PET-OMat-S (machine-learned potential) run on Pt3 S2 Se3 Te1 [#8] (remark: doubtful: it includes the strain energy of another functional's geometry) finished: Pt₃TeS₅–Pt₃TeSe₅ mixing energy (Cm endmembers as reference) = 7.824 meV per atom